{"formula": "regular Ga-O bond near the interface of amorphous SiO2 on β-Ga2O3(-201)", "case": "0.0 Å into the β-Ga2O3 from interface 1, total charge 0, reaction: Ga-O + HCl → Ga-Cl + H-O", "xc": "HISS", "remark": "one path at one site in one model; the bonds that change differ from those named; not checked against measurements", "energy of the initial state relative to the neutral site alone and HCl in the gas [eV]": 0.55, "energy of the transition state relative to the neutral site alone and HCl in the gas [eV]": 2.04, "energy of the final state relative to the neutral site alone and HCl in the gas [eV]": 0.31}